Crystal, Space group, System, Functional, Result
monoclinic ordered Sc₀.₂₅In₀.₂₅Ga₀.₅N, "Cm, #8", -, r2SCAN meta-GGA, calculated lowest direct bandgap 2.117 eV
tetragonal ordered CuIn₀.₅Ga₀.₅S₂, "I-4, #82", +0.75% uniaxial strain along [110], r2SCAN meta-GGA, strain energy per atom 0.308 meV/atom; uniaxial stress (tension positive) 0.658 GPa
CdSnGeZnO4, Pm, -, r2SCAN meta-GGA, conduction-band effective mass 0.29 m_0
orthorhombic TiSi₃C₄, "Amm2, #38", +2% biaxial strain in the (001) plane, GFN1-xTB (tight binding), strain energy per atom 7.899 meV/atom; ⟨σ∥⟩ (tension positive) 5.509 GPa
CuAu-ordered Ga₀.₅Al₀.₅N, "P-4m2, #115", -, DFT (PBEsol), calculated lowest direct bandgap 2.773 eV
tetragonal lithium lead phosphide LiPbP, "P4/nmm, #129", -, HSE06 hybrid DFT, calculated lowest direct bandgap 0.713 eV
tetragonal PNbO₄, "I4₁/a, #88", -, r²SCAN+rVV10, electronic DOS in a window of about ±0.4 eV centered on the Fermi energy 0.381 states/eV per atom
Pd5Zn, P-62m, -, HSE06 hybrid DFT, calculated electronic band gap 0.00 eV
orthorhombic Au₃TaSe₂Te₂, "Cmm2, #35", -, DFT (PBEsol), frequency of the lowest Γ-point optical mode (negative values denote imaginary frequencies) 34.48 cm-1
tetragonal Zr₄CN₃, "I4/mmm, #139", -, DFT-LDA, electronic DOS in a window of about ±0.2 eV centered on the Fermi energy 0.288 states/eV per atom
tetragonal Hf₃BC₃, "P4/mmm, #123", -, HISS, electronic DOS in a window of about ±0.2 eV centered on the Fermi energy 0.136 states/eV per atom
tetragonal Cs₂PoBrCl₅, "I4mm, #107", +2% biaxial strain in the (100) plane, r2SCAN meta-GGA, strain energy per atom 1.805 meV/atom; ⟨σ∥⟩ (tension positive) 0.409 GPa